Task: estimate the DFT-r2SCAN result for Gd5Te7 [C2/m].
Answer: bulk modulus 50 GPa

Q: What does r²SCAN+rVV10 give for TaFeSi [Pnma]?
A: The bulk modulus is 200 GPa.